Simulation summary

Q: What does PBE0-D3(BJ) on r²SCAN+rVV10 geometries give for the reaction Ge-S + HCl → Ge-Cl + H-S of one molecule with one Ge-S bond in amorphous-phase GeS2 (minimum over the sampled bonds of this type) (remark: the same calculation in r2SCAN+rVV10 missed its lab check on reaction energies; a learned potential made the glass; includes a settling of the glass itself)?
A: The energy of reaction from the separated gas molecule and glass, negative when energetically favored is -1.35 eV.

Task: estimate the RPBE//rev-vdW-DF2 result for CO2* → CO* + O* on Al/Co-terminated CoAl(110) with 6.6 CO per nm² already adsorbed (cell cross-section 0.91 nm^2) (remark: not checked against measurements; the layer rearranges into a higher form than its reference, and a lower one may exist).
Answer: energy of reaction with all species adsorbed separately -1.49 eV

Q: What does HSE06-D3(BJ)//r²SCAN+rVV10 give for the ligand transfer F* + TiCl4 → Cl* + TiFCl3, which hands Cl to a top Ga atom (originally bonded to 3 N and 3 F) on GaN(0001), with three F for every four top Ga atoms (1.40 nm² cell) (remark: not checked against measurements; other bonds change too; the polar slab has an unscreened field)?
A: The reaction energy from the strongest-bound state located to the separated products is 2.99 eV.

Q: What does r²SCAN+rVV10 give for the etch step (*GeH)(*Si)2SiH + Cl2(g) → (*Si)2SiHCl + *GeHCl (Cl2 breaking the Si-Ge dimer bond) on Si0.5Ge0.5(100)-(2×1), with one H on each dimer atom (at the Si that starts bonded to H at 1.49, Si at 2.35, Si at 2.36 and Ge at 2.46 Å, whose 2.46 Å bond breaks, 1.22 nm² cell) (remark: not checked against measurements; one random arrangement of the alloy; the molecule's second half may instead land elsewhere or escape)?
A: The reaction energy from separated reactants to product is -3.25 eV.

Q: What does rev-vdW-DF2 give for the surface reaction HF* + O* → OH* + F* on the Rh(100) surface (remark: not checked against measurements)?
A: The energy of reaction with all species adsorbed separately is -0.48 eV.

Q: What does rev-vdW-DF2 give for the surface reaction Si3H8* + Cl* ⟶ SiH3SiH2SiH2* + HCl* over Si-terminated NbSi2(10-12) with 9.1 nm⁻² of preadsorbed Cl (cell cross-section 1.53 nm^2) (remark: not checked against measurements; the surface itself rearranges; an adsorbed state may be short-lived; it may split as it lands; the layer rearranges into a higher form than its reference, and a lower one may exist; the layer rearranges into a lower form than its reference; the layer has a lower arrangement that the search missed; the search may have missed a lower arrangement of the layer; may include a further rebuilding of the surface)?
A: The energy of reaction with all species adsorbed separately is 0.40 eV.

Q: What does optB88-vdW//rev-vdW-DF2 give for the reaction Ru(tmm)(CO)3* → Ru(CO)3* + tmm* on Al/Ru-terminated RuAl(110) (tmm: trimethylenemethane) (remark: this method puts whole depositions too far uphill; a pose with a barely broken bond is lower)?
A: The energy of reaction with all species adsorbed separately is -0.96 eV.

Q: What does optB88-vdW//rev-vdW-DF2 give for the reaction CHCHC* → CHC* + CH* on Ni-terminated δ-Ni2Si(100) (axes b < a < c) precovered with 15.3 Si per nm² (cell cross-section 1.05 nm^2) (remark: not checked against measurements)?
A: The energy of reaction with all species adsorbed separately is -0.24 eV.

Q: What does ωB97M-V//r²SCAN+rVV10 give for the ligand transfer F* + SiCl4 → Cl* + SiFCl3, which hands Cl to a top Al atom (originally bonded to 3 O and 3 F; already with 2 Cl in place of as many F) on fluorinated α-Al2O3(0001), with 15.3 F per nm² (1.37 nm² cell) (remark: not checked against measurements; a state may be metastable)?
A: The energy of reaction from isolated reactants to desorbed products, with the surface in its most stable structure found is 0.81 eV.

Task: estimate the HSE06-D3(BJ)//r²SCAN+rVV10 result for the etch step (*O)3SiCl + HF(g) + H2O(g) → (*O)2SiClF + *OH + H2O(g) (HF breaking the Si-O back bond, with H2O as the proton's relay) on (101) surface of α-cristobalite SiO2 with 4.9 chlorine atoms per square nanometer (supercell cross-section 1.63 nm²) (remark: not checked against measurements; the product is barely a minimum).
Answer: relative energy of the adsorbed product state (separated reactants = 0) 0.30 eV

Q: What does rev-vdW-DF2 give for hydrogen loss from adsorbed CH2C(CH2)NH (CH2C(CH2)NH* → CH2C(CH2)N* + H*) on the Ni/Si-terminated NiSi(010) slab with bulk axes b < a < c (remark: not checked against measurements)?
A: The energy of reaction with all species adsorbed separately is 0.07 eV.

Q: What does PBE0-D3(BJ) on r²SCAN+rVV10 geometries give for the reaction Si-O + HCl → Si-Cl + H-O of one molecule with one Si-O bond in amorphous-phase La2Si2O7 (at one typical 1.69 Å bond of the attacked SiO4 unit, leaving O shared by 2 Si and 1 La, its other bonds at 90° and 135° to this one) (remark: the same calculation in r2SCAN+rVV10 missed its lab check on reaction energies; a learned potential made the glass; other bonds change too; the search is unsure in glasses with a metal; includes a lasting rearrangement of the glass)?
A: The energy of reaction from the separated gas molecule and glass, negative when energetically favored is 2.71 eV.